Computed values

GGA-PBEsol gives Nb substituting for Co in Mn2CoAl [F-43m] (1 in 8) (remark: doubtful) a substitution energy E_sub of 2.11 eV. HSE06 hybrid DFT predicts that VNiPd6 [P4/mmm] has an average volume per atom of 14.1 Å³/atom. PET-OMat-S (machine-learned potential) predicts that In substituting for Sn (site 3 of 4) in SnGeTe2 [Cm] (1 in 12) has a substitution energy E_sub of -0.06 eV. HSE06 hybrid DFT predicts that a 2D sheet of AlSiTe [R-3m, rhombohedral] (number of layers: 1) has a calculated minimum vertical band gap of 2.518 eV and a mh* (harmonic average over directions) of 2.210 m0. r2SCAN meta-GGA gives a neutral iron vacancy in Mg2FeCo3 [R-3m, rhombohedral] (24-atom host supercell) a near-Fermi-level density of states (DOS, window half-width ≈ 0.4 eV) of 0.662 states/eV per atom, a spin polarization near the Fermi level of -50.04 %, a total magnetization of the cell of 26.6 μ_B and a largest atomic spin magnetic moment of 2.886 μ_B. GGA-PBEsol predicts that ScSe2 (0 0 1) [C2/m, monoclinic] (15.7 Å thick film) has an electron affinity (EA) of 4.41 eV. HSE06 hybrid DFT predicts that the (001) surface of BeTl2GeTe4 [I-42m] (16.4 Å film) has a mean distance to the closest neighbouring atom of 2.733 Å, an extent of the slab's atomic coordinates along the surface normal of 16.81 Å and a minimum nearest-neighbour distance of 2.407 Å. r2SCAN+rVV10 gives a neutral oxygen vacancy (site 4 of 8) in TiV3O8 [Pm, monoclinic] (24-atom host supercell, chemical potentials taken from the elemental phases) (remark: doubtful: it includes the strain energy of another functional's geometry) a defect formation enthalpy ΔHf of 4.67 eV.